Interstitial N in orthorhombic Sb2Se3 (Pnma) was studied in DD-RSH-CAM, where its shortest N–Se bond length, q = +3 equals 1.85 Å, its shortest N–Se bond length, q = +1 equals 1.83 Å, its shortest N–Se bond length, q = -1 equals 1.86 Å and its shortest N–Sb bond length, q = -3 equals 2.03 Å.